Calculated properties

r2SCAN+rVV10 run on Heusler TiCo2Al (Fm-3m), W-for-Ti substitution (W_Ti), 1 in 8 finished: density of states within about 0.4 eV of the Fermi energy = 0.329 states/eV per atom, DOS spin polarization near EF = 90.96 %, net magnetic moment of the simulation cell (spin only) = 10 Bohr magnetons, maximum local spin moment = 0.943 Bohr magnetons
r2SCAN meta-GGA run on (010) Sc2HfPd3Ge3 surface (Amm2), 11.6 Å film finished: density of states within about 0.2 eV of the Fermi energy = 0.444 states/eV per atom
r2SCAN+D3(BJ)-ATM run on (110) La3AgO6 surface (P2/m), 6.4 Å film finished: CBM depth below vacuum = 3.87 eV
HSE06 hybrid DFT run on GeSi2 (P6_3/mmc), Ga-for-Ge substitution (Ga_Ge), 1 in 12 (remark: doubtful: it includes the strain energy of another functional's geometry) finished: ΔE_sub = 0.39 eV